r2SCAN+rVV10 run on one Ag atom on free-standing monolayer 1H-WSe2 with a vacancy of one W and all its six Se neighbours, where it lands, in a periodic sheet of 74 atoms finished: highest filled level relative to the vacuum (on the atom's side) = -5.30 eV, lowest empty level relative to the vacuum (on the atom's side) = -4.94 eV